DFT results

With SevenNet-l3i5 (machine-learned potential), we obtain for ZnLa3O (Pm-3m) a G<sub>Hill</sub> of 18.11 GPa, a Hill Young's modulus E<sub>H</sub> of 48.88 GPa, an elastic modulus C<sub>11</sub> of 86.06 GPa, an elastic modulus C<sub>12</sub> of 38.41 GPa, an elastic modulus C<sub>44</sub> of 15.05 GPa and a Poisson's ratio from the Hill-averaged bulk and shear moduli of 0.350.